Calculated properties

* tetragonal Ca$_2$ScPd$_2$ (P4/mbm): r2SCAN meta-GGA interband ε2 (3 eV) 9.1, interband ε2 (5 eV) 4.3
* cubic ScNiRuIn (F$\bar{4}$3m): r2SCAN meta-GGA interband ε2 (3 eV) 13, interband ε2 (5 eV) 8.4